Compound & Symmetry & System & Method & Mean density of states in a window of roughly ±0.2 eV centred on E$_F$ [states/eV per atom] \\
\hline
WMoGeSi$_3$(0 1 0) surface & No. 38 & film 6.8 angstroms in thickness & r²SCAN & 0.608 \\